First-principles data

Compound & System & Functional & Remark & Result \\
\hline
gaseous Si(SiMe3)F2⁺ & singlet, cation of: difluoro(trimethylsilyl)silicon & ωB97X-D3(BJ) & - & Hirshfeld charge on the central Si atom 0.72 e; Hirshfeld charge on the trimethylsilyl ligand 0.52 e; Hirshfeld charge on each F atom -0.12 e \\
a-InGaZnO4 (6.9 OH/nm²) & Hf atom (bonded to 4 Cl, and to 2 O of the surface) of intact adsorbed HfCl4, coverage 0.86 per nm² & HSE06 ΔSCF on r²SCAN+rVV10 geometries & its lab check passed, but had no case like this; one small patch, and a learned potential made the glass; the surface is metastable, as it has a lower form; its calibration, in a metal, may not carry over; a bond of the surface opens; less sure for a transition metal in a compound & core-level Hf 4f7/2 binding energy (from the vacuum level of the adsorbate-free surface, calibrated to one measured line) 21.30 eV \\